Calculated properties

[ωB97M-V//r2SCAN+rVV10] Si(100)-(2×1):H, one H per surface dimer atom, reaction Si-H* + Hf(MeCp)2Me(OMe) → Si-Hf(MeCp)2(OMe)* + CH4 (ligand exchange on a hydrogen-ended surface), surface supercell of 1.18 nm² (remark: not checked against measurements): forward reaction barrier from the adsorbed state = 1.64 eV, relative energy of the transition state (zero = separated reactants) = 0.83 eV, ΔE‡_rev (adsorbed products) = 1.64 eV
[optB88-vdW//rev-vdW-DF2] SiH3N(C(CH3)(NCH3))(CH3)* on NiSi(111) (Ni/Si termination) (remark: the same calculation in rev-vdW-DF2 missed its lab check on binding energies; some starts fell apart, so it may be short-lived): ΔG_ads (harmonic approximation, 200 °C, 10 Pa) = -0.60 eV, ΔG_ads (harmonic approximation, 300 °C, 10 Pa) = -0.25 eV, ΔG_ads (harmonic approximation, 400 °C, 10 Pa) = 0.10 eV
[PBE0-D3(BJ)/SMD//B3LYP-D4 with 12 explicit outer waters] [MnF(H2O)5]²⁺ + F⁻ = [MnF2(H2O)4]⁺ + H2O in aqueous solution (remark: the same calculation in ωB97M-V/SMD missed its lab check; the method's mean absolute error on like measurements is 2.2 log units): log10 of the stability constant at 25 °C = 5.2
[scalar-relativistic r2SCAN] isolated system of one neutral silicon atom and one neutral copper atom, sign convention: + for a positive Cu end, state: lowest found: dipole moment at a separation of 1.8 Å = 1.30 D, dipole moment at a separation of 2 Å = 1.37 D
[r2SCAN+rVV10] single iridium adatom on a bare MgO(100) surface: d_min(adatom–O) at the lowest-energy adsorption site = 1.98 angstrom, had at the global-minimum site (zero at the clean surface's outermost atom) = 1.96 angstrom, Bader charge q in the most favorable site = -0.35 e, adatom local spin magnetic moment, magnitude, by Hirshfeld analysis at the energetically most favorable site = 1.00 μ_B
[harmonic free energies on RPBE//rev-vdW-DF2] Al-terminated RuAl(100) with an adlayer of NH3, A = 1.07 nm² (remark: not checked against measurements; rough, and ignores reactions): coverage in equilibrium with 10 Pa of NH3 at 200 °C = 0.0 per nm², coverage in equilibrium with 10 Pa of NH3 at 300 °C = 0.0 per nm², coverage in equilibrium with 10 Pa of NH3 at 400 °C = 0.0 per nm²
[r2SCAN + dilute-defect thermodynamics] Re2Al (No. 139), Al-rich by 0.2 at.% (remark: this method missed its lab check on diffusion in compounds; the path's top is no true saddle, so the barrier is a little low): effective activation energy of Re vacancy diffusion along the c axis at 300 °C (formation + migration) = 6.02 eV
[RPBE//rev-vdW-DF2] cyclo[C(CH2)CCHCHCH] adsorbed on Si-terminated ZrSi2(021) (axes c < a < b) (remark: the same calculation in rev-vdW-DF2 missed its lab check): formation energy referenced to gas-phase CH4 and H2 = 7.56 eV
[r2SCAN+rVV10] shorted PbTiO3-based FeCAP (P4mm phase, (001) orientation) with Rh(001) electrodes, 17 cation planes thick, ending in PbO, fcc Rh strained to fit the film, abrupt single-domain model, planes counted from the interface that the polarization points away from (remark: not checked against measurements): Fermi-level density of states of cation layer 1 = 0.19 per eV per cation, Fermi-level density of states of cation layer 2 = 0.039 per eV per cation, Fermi-level density of states of cation layer 3 = 0.0063 per eV per cation, Fermi-level density of states of cation layer 4 = 0.0011 per eV per cation, Fermi-level density of states of cation layer 5 = 0.00022 per eV per cation, Fermi-level density of states of cation layer 6 = 4.1e-05 per eV per cation
[DD-PBE0 on HSE06 geometries] α-quartz SiO2 (P3221), C on O's site next to C on Si's site, charge +1, spin 1/2, about C1 symmetry, nucleus: Si with 3 O at 1.60 to 1.62 Å and 1 C at 1.93 Å, 1.93 Å from the atom with the most spin: local spin population from Voronoi analysis = 0.005 electrons
[r2SCAN+rVV10] polar orthorhombic (Pca21) HfO2 with Lu on 6.25% of the cation sites and Nb on 6.25% of the cation sites, stress-free, one quasi-random Hf28Lu2Nb2O64 cell, uniform polarization reversal with oxygen crossing the cation planes, through Pbcm: average displacement of the anions with respect to the cations = 0.690 angstrom, average effective charge carried by an anion during switching = -2.03 e
[r2SCAN+rVV10] bare p(2×2)-reconstructed Ge(100) surface (buckled dimers), etch step Br2(g) → 2 Br (each on 1 Ge) (Br2 breaking its Br-Br bond), in-plane cell area of 1.28 nm²: ZPE correction to ΔE_rxn (product relative to separated reactants) = 0.03 eV
[GGA-PBEsol] zincblende Al0.83Sc0.17N with 4.17% Gd cation substitution, fully relaxed, single Al38Sc8Gd2N48 SQS (remark: not checked against measurements): a = 4.492 angstrom
[r²SCAN] a-InGaZnO (In:Ga:Zn = 5:1:6), In atom (with a share of the trapped electrons; neighbours O at 2.10, 2.16 and 2.23 Å; nearest metal Zn at 2.56 Å; 3.57 Å from the defect) at interstitial H (charge -1; as a hydroxyl; nearest metals In at 2.2 Å, Zn at 2.4 Å, Zn at 2.5 Å, In at 2.5 Å and In at 2.9 Å) (remark: not checked against measurements; a learned potential made the glass; metals trap two of the electrons, and in HSE06 such forms are almost never as stable as charge +1; includes a lasting rearrangement of the glass; without the cell's charged background, about 0.2 eV higher per unit of positive charge; with the core hole its sign may differ): In 1s BE shift (initial state only) vs. mean In BE of the defect-free film = 0.07 eV, initial-state In 1s core-level binding energy shift relative to the same atom in the defect-free structure = -0.12 eV
[B2GP-PLYP-D3(BJ)//ωB97X-D3(BJ)] gas-phase dissociative ionization e⁻ + SiH3(nPr) → SiH3 + nPr⁺ (rearranged) + 2 e⁻ (remark: not checked against measurements): Eth (thermochemical, 0 K) = 10.72 eV
[ωB97M-V/SMD//B3LYP-D4] the aqueous reaction HF + GeH2(OH)(SiH3) → H2 + GeHF(OH)(SiH3), undissociated molecules at 1 mol/L in pure water, no explicit solvent (remark: checked against only a few measurements; the continuum hydrates HF too weakly): free energy of reaction ΔGr (T = 25 °C) = -51.6 kJ/mol, electronic reaction energy ΔE = -46.9 kJ/mol